Simulation summary

amorphous multicomponent oxide with In, Ga and Zn cations in a mole ratio of 1:1:2, O atom (bonded to 1 Ga and 3 Zn; 3.90 Å from the defect) at interstitial H (charge -1; as a hydroxyl; nearest metals Zn at 2.3 Å, Zn at 2.4 Å, In at 2.5 Å, Ga at 2.6 Å and Ga at 2.8 Å) / r2SCAN (remark: such values missed their lab check; a learned potential made the glass; it may ionize in a larger cell; metals trap two of the electrons, and in HSE06 such forms are almost never as stable as charge +1) / quadrupole coupling C_Q of ¹⁷O: -3.88 MHz / field-gradient asymmetry η: 0.66
amorphous Ga-Zn oxide (Ga:Zn = 1:2), O atom (bonded to 2 Ga and 1 Zn; 3.93 Å from the defect) at interstitial H (charge +1; as a hydroxyl; nearest metals Ga at 2.4 Å, Zn at 2.5 Å, Zn at 2.6 Å, Ga at 2.8 Å and Zn at 3.1 Å) / HSE06 on r2SCAN geometries (remark: such values missed their lab check; a learned potential made the glass) / quadrupole coupling C_Q of ¹⁷O: 5.12 MHz
amorphous In-Ga-Zn oxide (In:Ga:Zn = 3:1:1), O atom (bonded to 3 In at 2.06 to 2.19 Å), defect-free, quenched sample 2 / LAK on r2SCAN geometries (remark: such values missed their lab check; a learned potential made the glass) / quadrupole coupling C_Q of ¹⁷O: 4.96 MHz
amorphous multicomponent oxide with In, Ga and Zn cations in a mole ratio of 2:1:2, O atom (bonded to 2 In and 1 Zn; 2.92 Å from the defect) at interstitial H (charge -1; as H on metal; nearest metals In at 1.9 Å, In at 2.0 Å, Zn at 3.1 Å, Zn at 3.3 Å and Zn at 3.5 Å) / HSE06 on r2SCAN geometries (remark: such values missed their lab check; a learned potential made the glass; usually not the lowest form at this charge; includes a lasting rearrangement of the glass) / quadrupole coupling C_Q of ¹⁷O: 4.02 MHz
amorphous multicomponent oxide with In, Ga and Zn cations in a mole ratio of 5:1:6, O atom (bonded to 3 In and 1 Zn at 2.01 to 2.38 Å), quenched structure 1, no defects / r2SCAN with semicore states (remark: such values missed their lab check; a learned potential made the glass) / quadrupole coupling C_Q of ¹⁷O: 4.10 MHz
amorphous multicomponent oxide with In, Ga and Zn cations in a mole ratio of 2:3:1, O atom (bonded to 2 In, 1 Ga and 1 Zn at 1.86 to 2.39 Å), quenched structure 1, no defects / HSE06 on r2SCAN geometries (remark: such values missed their lab check; a learned potential made the glass; the sign means little, as η is near 1) / quadrupole coupling C_Q of ¹⁷O: -2.81 MHz
a-In-Zn-O (cation ratio In:Zn = 2:1), O atom (bonded to 4 In at 2.08 to 2.28 Å), quenched structure 2, no defects / LAK on r2SCAN geometries (remark: such values missed their lab check; a learned potential made the glass) / quadrupole coupling C_Q of ¹⁷O: 2.89 MHz
amorphous InGaZnO4, O atom (bonded to 1 In, 1 Ga and 2 Zn at 1.84 to 2.14 Å), defect-free, quenched sample 6 / HSE06 on r2SCAN geometries (remark: such values missed their lab check; a learned potential made the glass; the sign means little, as η is near 1) / quadrupole coupling C_Q of ¹⁷O: 2.52 MHz
amorphous multicomponent oxide with In, Ga and Zn cations in a mole ratio of 2:1:1, O atom (bonded to 4 In; 3.54 Å from the defect) at an O vacancy (charge 0; the missing O was bonded to 3 In and 1 Ga; nearest metals In at 1.5 Å, In at 1.9 Å, Ga at 2.4 Å, In at 2.8 Å and Zn at 3.2 Å) / HSE06 on r2SCAN geometries (remark: such values missed their lab check; a learned potential made the glass; includes a lasting rearrangement of the glass) / quadrupole coupling C_Q of ¹⁷O: 2.31 MHz
a-In-Ga-O (cation ratio In:Ga = 1:1), O atom (bonded to 1 In and 2 Ga; 2.90 Å from the defect) at interstitial H (charge +1; as a hydroxyl; nearest metals In at 2.6 Å, Ga at 2.8 Å, In at 2.8 Å, Ga at 3.0 Å and Ga at 3.0 Å) / LAK on r2SCAN geometries (remark: such values missed their lab check; a learned potential made the glass) / quadrupole coupling C_Q of ¹⁷O: 5.39 MHz
a-In-Ga-O (cation ratio In:Ga = 1:5), O atom (bonded to 1 In and 3 Ga; 2.99 Å from the defect) at an O vacancy holding one H (charge +1; as H on metal; the missing O was bonded to 3 Ga; nearest metals Ga at 1.8 Å, Ga at 1.8 Å, Ga at 2.2 Å, Ga at 3.5 Å and Ga at 3.9 Å) / r2SCAN (remark: such values missed their lab check; a learned potential made the glass) / quadrupole coupling C_Q of ¹⁷O: -3.00 MHz / field-gradient asymmetry η: 0.59
amorphous In$_{2}$O$_{3}$, O atom (of a hydroxyl; neighbours In at 2.19 Å (which has 5 O), In at 2.25 Å (5 O), In at 2.54 Å (6 O); H at 0.978 Å; 0.98 Å from the defect) at interstitial H (charge +1; as a hydroxyl; nearest metals In at 2.6 Å, In at 2.6 Å, In at 2.6 Å, In at 3.1 Å and In at 3.5 Å) / r2SCAN (remark: such values missed their lab check; a learned potential made the glass) / quadrupole coupling C_Q of ¹⁷O: -5.36 MHz / field-gradient asymmetry η: 0.80
amorphous multicomponent oxide with In, Ga and Zn cations in a mole ratio of 3:1:2, O atom (bonded to 1 In, 1 Ga and 1 Zn at 1.89 to 2.07 Å), quenched structure 2, no defects / r2SCAN with semicore states (remark: such values missed their lab check; a learned potential made the glass) / quadrupole coupling C_Q of ¹⁷O: 4.42 MHz
amorphous Ga$_{2}$O$_{3}$, O atom (bonded to 3 Ga at 1.90 to 1.95 Å), quenched structure 3, no defects / HSE06 on r2SCAN geometries (remark: such values missed their lab check; a learned potential made the glass) / quadrupole coupling C_Q of ¹⁷O: 5.87 MHz
a-In-Zn-O (cation ratio In:Zn = 1:2), O atom (bonded to 3 In and 1 Zn; 2.71 Å from the defect) at an O vacancy holding one H (charge +1; as H on metal; the missing O was bonded to 4 In; nearest metals In at 1.9 Å, In at 2.2 Å, In at 2.5 Å, Zn at 2.9 Å and In at 2.9 Å) / HSE06 on r2SCAN geometries (remark: such values missed their lab check; a learned potential made the glass) / quadrupole coupling C_Q of ¹⁷O: 3.03 MHz
a-In-Ga-O (cation ratio In:Ga = 3:1), O atom (bonded to 3 In and 1 Ga; 2.67 Å from the defect) at an O vacancy holding one H (charge -1; as H on metal; the missing O was bonded to 3 In and 1 Ga; nearest metals Ga at 1.3 Å, In at 1.7 Å, In at 2.6 Å, In at 2.6 Å and In at 3.7 Å) / HSE06 on r2SCAN geometries (remark: such values missed their lab check; a learned potential made the glass; metals trap two of the electrons, and in HSE06 such forms are almost never as stable as charge +1) / quadrupole coupling C_Q of ¹⁷O: 3.45 MHz
amorphous multicomponent oxide with In, Ga and Zn cations in a mole ratio of 5:1:3, O atom (bonded to 2 In and 2 Zn at 1.93 to 2.24 Å), quenched structure 3, no defects / r2SCAN with semicore states (remark: such values missed their lab check; a learned potential made the glass) / quadrupole coupling C_Q of ¹⁷O: -2.78 MHz
amorphous multicomponent oxide with In, Ga and Zn cations in a mole ratio of 1:3:2, O atom (bonded to 1 In, 2 Ga and 1 Zn; to 1 In, 1 Ga and 1 Zn without the defect; 2.57 Å from the defect) at interstitial H (charge -1; as H on metal; nearest metals Zn at 1.7 Å, In at 1.8 Å, Ga at 2.8 Å, In at 3.2 Å and Zn at 3.2 Å) / r2SCAN (remark: such values missed their lab check; a learned potential made the glass; the structure isn't a minimum in HSE06; usually not the lowest form at this charge) / quadrupole coupling C_Q of ¹⁷O: -2.79 MHz / field-gradient asymmetry η: 0.66
a-Ga-Zn-O (cation ratio Ga:Zn = 5:1), O atom (bonded to 2 Ga and 1 Zn; 2.80 Å from the defect) at interstitial H (charge +1; as a hydroxyl; nearest metals Ga at 2.5 Å, Ga at 2.5 Å, Zn at 2.6 Å, Zn at 2.9 Å and Ga at 3.1 Å) / r2SCAN (remark: such values missed their lab check; a learned potential made the glass) / quadrupole coupling C_Q of ¹⁷O: 5.35 MHz / field-gradient asymmetry η: 0.82
amorphous multicomponent oxide with In, Ga and Zn cations in a mole ratio of 2:1:3, O atom (bonded to 2 In and 1 Ga; 3.94 Å from the defect) at interstitial H (charge -1; as a hydroxyl; nearest metals Zn at 2.4 Å, Ga at 2.5 Å, In at 2.7 Å, In at 2.7 Å and In at 2.7 Å) / HSE06 on r2SCAN geometries (remark: such values missed their lab check; a learned potential made the glass; metals trap two of the electrons, and in HSE06 such forms are almost never as stable as charge +1; includes a lasting rearrangement of the glass) / quadrupole coupling C_Q of ¹⁷O: 5.04 MHz
a-In-Ga-O (cation ratio In:Ga = 2:1), O atom (bonded to 4 In at 2.17 to 2.47 Å), quenched structure 1, no defects / LAK on r2SCAN geometries (remark: such values missed their lab check; a learned potential made the glass) / quadrupole coupling C_Q of ¹⁷O: -1.94 MHz
amorphous multicomponent oxide with In, Ga and Zn cations in a mole ratio of 1:3:6, O atom (bonded to 1 Ga and 2 Zn; 2.67 Å from the defect) at interstitial H (charge -1; as a hydroxyl; nearest metals Zn at 2.4 Å, Zn at 2.5 Å, Zn at 2.6 Å, Ga at 2.6 Å and Zn at 3.0 Å) / r2SCAN (remark: such values missed their lab check; a learned potential made the glass; metals trap two of the electrons, and in HSE06 such forms are almost never as stable as charge +1; includes a lasting rearrangement of the glass) / quadrupole coupling C_Q of ¹⁷O: -4.08 MHz / field-gradient asymmetry η: 0.83
amorphous In-Ga-Zn oxide (In:Ga:Zn = 4:1:1), O atom (bonded to 3 In and 1 Ga; 2.99 Å from the defect) at an O vacancy holding one H (charge +1; as H on metal; the missing O was bonded to 3 In and 1 Ga; nearest metals In at 2.2 Å, In at 2.3 Å, Zn at 2.8 Å, In at 2.8 Å and Ga at 3.3 Å) / HSE06 on r2SCAN geometries (remark: such values missed their lab check; a learned potential made the glass) / quadrupole coupling C_Q of ¹⁷O: -2.19 MHz
a-In-Zn-O (cation ratio In:Zn = 1:1), O atom (bonded to 4 In at 2.15 to 2.27 Å), quenched structure 1, no defects / LAK on r2SCAN geometries (remark: such values missed their lab check; a learned potential made the glass) / quadrupole coupling C_Q of ¹⁷O: -1.32 MHz
amorphous In-Ga-Zn oxide (In:Ga:Zn = 10:1:1), O atom (bonded to 4 In; 2.65 Å from the defect) at interstitial H (charge -1; as a hydroxyl; nearest metals Ga at 2.4 Å, In at 2.4 Å, Zn at 2.6 Å, In at 2.8 Å and In at 3.1 Å) / HSE06 on r2SCAN geometries (remark: such values missed their lab check; a learned potential made the glass; metals trap two of the electrons, and in HSE06 such forms are almost never as stable as charge +1; includes a lasting rearrangement of the glass) / quadrupole coupling C_Q of ¹⁷O: -3.26 MHz
a-Ga-Zn-O (cation ratio Ga:Zn = 1:5), O atom (bonded to 4 Zn; 3.21 Å from the defect) at interstitial H (charge -1; as a hydroxyl; nearest metals Zn at 2.5 Å, Zn at 2.5 Å, Zn at 2.6 Å, Zn at 2.6 Å and Zn at 3.1 Å) / HSE06 on r2SCAN geometries (remark: such values missed their lab check; a learned potential made the glass; metals trap two of the electrons, and in HSE06 such forms are almost never as stable as charge +1; includes a lasting rearrangement of the glass) / quadrupole coupling C_Q of ¹⁷O: 2.67 MHz
a-In-Zn-O (cation ratio In:Zn = 1:3), O atom (bonded to 2 In and 1 Zn at 1.95 to 2.13 Å), quenched structure 3, no defects / HSE06 on r2SCAN geometries (remark: such values missed their lab check; a learned potential made the glass) / quadrupole coupling C_Q of ¹⁷O: -3.64 MHz